At the HSE06 + spin-orbit coupling level, conduction electrons in BaPdO3 (space group P63mc) shows a Seebeck coefficient at 600 K and a carrier concentration of 1e+18 cm⁻³ of -784 μV K⁻¹, a Seebeck coefficient at 600 K and a carrier concentration of 1e+19 cm⁻³ of -586 μV K⁻¹, a Seebeck coefficient at 600 K and a carrier concentration of 1e+20 cm⁻³ of -388 μV K⁻¹ and a Seebeck coefficient at 600 K and a carrier concentration of 1e+21 cm⁻³ of -195 μV K⁻¹.
According to r²SCAN, Sr3Ga3NbSi2O14 (space group P321) has a maximum longitudinal piezoelectric modulus e of 0.40 C/m², a maximum longitudinal piezoelectric strain constant of 4.5 pC/N, a highest piezoelectric d constant for shear deformation of 8.9 pC/N, a magnitude of the piezoelectric charge constant under hydrostatic pressure of 0.0 pC/N, a highest longitudinal piezoelectric coefficient g of 41.1 mV m/N and a max. coupling kt² of 1.0 %.
At the HSE06 level, Sr2CuSi2O7 (space group P-421m) shows an optical permittivity ε_opt of 2.85, an optical refractive index of 1.69, a birefringence of 0.049, a reflectivity below the band gap of 0.065 and an electronic part of the polarisability (αel) of 15.2 Å³ per formula unit.
According to r²SCAN, Nb3N2 (space group R-3c) has a plasma frequency ωp of 3.9 eV, a root-mean-square Fermi velocity of 0.37 ×10⁶ m/s, a logarithmic average phonon frequency ω_log of 28 meV, a root-mean-square phonon energy ħω_2 weighted by electron–phonon coupling of 37 meV, a λ⟨ω²⟩ of 980 meV² and an energy below which phonons contribute 50% of the EPC constant λ of 24 meV.